Calculated properties

| Crystal | Space group | System | Functional | Remark | D(E) averaged from about 0.4 eV below to about 0.4 eV above E_F [states/eV per atom] |
|---|---|---|---|---|---|
| In4Sb2STe8 | C2/m | constrained to the Bi4Sb2STe8 lattice | rVV10 | doubtful | 0.239 |